Calculated properties

With DFT (r2SCAN), we obtain for SrCa4Mg2 (Cmmm) an Im ε_inter at ħω = 3 eV of 3.0 and an Im ε_inter at ħω = 5 eV of 2.2. With DFT (r2SCAN), we obtain for Ba2Ni2Zn (Immm) an Im ε_inter at ħω = 3 eV of 11 and an Im ε_inter at ħω = 5 eV of 3.9. With DFT (r2SCAN), we obtain for YMg5Ag2 (Immm) an Im ε_inter at ħω = 0.5 eV of 69, an Im ε_inter at ħω = 0.75 eV of 61, an Im ε_inter at ħω = 1 eV of 31, an Im ε_inter at ħω = 1.25 eV of 26, an Im ε_inter at ħω = 1.5 eV of 21 and an Im ε_inter at ħω = 2 eV of 17. With DFT (r2SCAN), we obtain for Zr2ZnP (Amm2) an Im ε_inter at ħω = 0.5 eV of 47, an Im ε_inter at ħω = 0.75 eV of 24, an Im ε_inter at ħω = 1 eV of 20, an Im ε_inter at ħω = 1.25 eV of 18, an Im ε_inter at ħω = 1.5 eV of 20 and an Im ε_inter at ħω = 2 eV of 15. Calculations on Cu3Ag2Au2 (C2/m) with DFT (r2SCAN) yield an Im ε_inter at ħω = 3 eV of 6.5 and an Im ε_inter at ħω = 5 eV of 4.6. With DFT (r2SCAN), we obtain for CaMgSn (P-62m) an Im ε_inter at ħω = 3 eV of 15 and an Im ε_inter at ħω = 5 eV of 4.6. With DFT (r2SCAN), we obtain for NbMn4Fe (F-43m) an Im ε_inter at ħω = 3 eV of 21 and an Im ε_inter at ħω = 5 eV of 9.6. With r²SCAN+rVV10, we obtain for BiIn3Te4 (Immm) an Im ε_inter at ħω = 0.5 eV of 71, an Im ε_inter at ħω = 0.75 eV of 34, an Im ε_inter at ħω = 1 eV of 22, an Im ε_inter at ħω = 1.25 eV of 13, an Im ε_inter at ħω = 1.5 eV of 13 and an Im ε_inter at ħω = 2 eV of 22. With DFT (r2SCAN), we obtain for Sc6RuTe2 (P-62m) an Im ε_inter at ħω = 0.5 eV of 63, an Im ε_inter at ħω = 0.75 eV of 39, an Im ε_inter at ħω = 1 eV of 31, an Im ε_inter at ħω = 1.25 eV of 26, an Im ε_inter at ħω = 1.5 eV of 23 and an Im ε_inter at ħω = 2 eV of 13. With DFT (r2SCAN), we obtain for AuZn6Ga12 (R-3) an Im ε_inter at ħω = 0.5 eV of 189, an Im ε_inter at ħω = 0.75 eV of 128, an Im ε_inter at ħω = 1 eV of 95, an Im ε_inter at ħω = 1.25 eV of 72, an Im ε_inter at ħω = 1.5 eV of 54 and an Im ε_inter at ħω = 2 eV of 32. Calculations on Y3Te2S (P-3m1) with r²SCAN+rVV10 yield an Im ε_inter at ħω = 0.5 eV of 50, an Im ε_inter at ħω = 0.75 eV of 33, an Im ε_inter at ħω = 1 eV of 19, an Im ε_inter at ħω = 1.25 eV of 11, an Im ε_inter at ħω = 1.5 eV of 7.3 and an Im ε_inter at ħω = 2 eV of 4.4. With DFT (r2SCAN), we obtain for TaAu8 (I4/mmm) an Im ε_inter at ħω = 3 eV of 9.3 and an Im ε_inter at ħω = 5 eV of 6.8. Calculations on Ba3Au4Sb4 (Immm) with r²SCAN+rVV10 yield an Im ε_inter at ħω = 0.5 eV of 47, an Im ε_inter at ħω = 0.75 eV of 22, an Im ε_inter at ħω = 1 eV of 13, an Im ε_inter at ħω = 1.25 eV of 14, an Im ε_inter at ħω = 1.5 eV of 13 and an Im ε_inter at ħω = 2 eV of 12. With DFT (r2SCAN), we obtain for CaMg4Cu (Pmma) an Im ε_inter at ħω = 0.5 eV of 105, an Im ε_inter at ħω = 0.75 eV of 45, an Im ε_inter at ħω = 1 eV of 28, an Im ε_inter at ħω = 1.25 eV of 29, an Im ε_inter at ħω = 1.5 eV of 29 and an Im ε_inter at ħω = 2 eV of 14. With DFT (r2SCAN), we obtain for SrMg11Ag (C2/m) an Im ε_inter at ħω = 0.5 eV of 143, an Im ε_inter at ħω = 0.75 eV of 67, an Im ε_inter at ħω = 1 eV of 42, an Im ε_inter at ħω = 1.25 eV of 36, an Im ε_inter at ħω = 1.5 eV of 28 and an Im ε_inter at ħω = 2 eV of 14. Calculations on CrFeAl (I4mm) with DFT (r2SCAN) yield an Im ε_inter at ħω = 0.5 eV of 28, an Im ε_inter at ħω = 0.75 eV of 25, an Im ε_inter at ħω = 1 eV of 25, an Im ε_inter at ħω = 1.25 eV of 26, an Im ε_inter at ħω = 1.5 eV of 24 and an Im ε_inter at ħω = 2 eV of 26. Calculations on Mg2Au3Al (Cmmm) with DFT (r2SCAN) yield an Im ε_inter at ħω = 3 eV of 4.5 and an Im ε_inter at ħω = 5 eV of 2.6. With DFT (r2SCAN), we obtain for Ag4Au4Ge (I4/mmm) an Im ε_inter at ħω = 3 eV of 6.9 and an Im ε_inter at ħω = 5 eV of 4.5. With DFT (r2SCAN), we obtain for Ti2Ga3Al3 (Pmmm) an Im ε_inter at ħω = 3 eV of 17 and an Im ε_inter at ħω = 5 eV of 18. Calculations on MgHf3Ru4 (P4/mmm) with DFT (r2SCAN) yield an Im ε_inter at ħω = 3 eV of 17 and an Im ε_inter at ħω = 5 eV of 11. With r²SCAN+rVV10, we obtain for BaMgSb2 (P4/nmm) an Im ε_inter at ħω = 0.5 eV of 6.2, an Im ε_inter at ħω = 0.75 eV of 7.7, an Im ε_inter at ħω = 1 eV of 2.3, an Im ε_inter at ħω = 1.25 eV of 2.0, an Im ε_inter at ħω = 1.5 eV of 1.7 and an Im ε_inter at ħω = 2 eV of 2.4. With DFT (r2SCAN), we obtain for Ru3AuAl4 (Pmmm) an Im ε_inter at ħω = 3 eV of 11 and an Im ε_inter at ħω = 5 eV of 6.6. Calculations on SrIrGe2 (Cmcm) with DFT (r2SCAN) yield an Im ε_inter at ħω = 0.5 eV of 36, an Im ε_inter at ħω = 0.75 eV of 30, an Im ε_inter at ħω = 1 eV of 21, an Im ε_inter at ħω = 1.25 eV of 18, an Im ε_inter at ħω = 1.5 eV of 13 and an Im ε_inter at ħω = 2 eV of 11. With DFT (r2SCAN), we obtain for Zr4NbNi5Sn5 (R3m) an Im ε_inter at ħω = 3 eV of 23 and an Im ε_inter at ħω = 5 eV of 11.